Simulation summary

| Compound | Case | Method | Remark | Result |
|---|---|---|---|---|
| orthorhombic Hf0.5Zr0.5O2(100)/amorphous SiO2 stack | Hf atom (bonded to 6 O at 1.94 to 2.59 Å and 1 Si at 2.96 Å; 2.0 Å from the defect's centre; 1.3 Å into the orthorhombic Hf0.5Zr0.5O2 from the interface) at an O vacancy (charge 0; 0.4 Å into the orthorhombic Hf0.5Zr0.5O2 from the interface) in a stack | r²SCAN ΔSCF on HSE06 geometries | atoms' shifts narrowly missed their lab check; one small model of the interface; the alloy is an ordered stand-in; the frozen core made Hf's shifts 21% too large in test molecules | ΔBE Hf 4f vs. the mean reference line in pristine orthorhombic Hf0.5Zr0.5O2 -0.34 eV |
| (001)-oriented monoclinic HfO2 on amorphous SiO2 | Hf atom (bonded to 5 O at 1.94 to 2.21 Å; 2.7 Å from the defect's centre; 1.3 Å into the monoclinic HfO2 from the interface) at interstitial H (charge +1; 0.5 Å into the amorphous SiO2 from the interface) in a stack | PBEsol ΔSCF on HSE06 geometries | atoms' shifts narrowly missed their lab check; one small model of the interface; the frozen core made Hf's shifts 21% too large in test molecules | Hf 4f XPS chemical shift from the mean line inside the monoclinic HfO2 layer of the defect-free stack 0.96 eV; frozen-orbital (initial-state) contribution to the Hf 4f BE shift relative to the mean line of the defect-free monoclinic HfO2 interior 0.76 eV; final-state component of the Hf 4f CLS vs. the mean line in the interior of pristine m-HfO2 0.20 eV |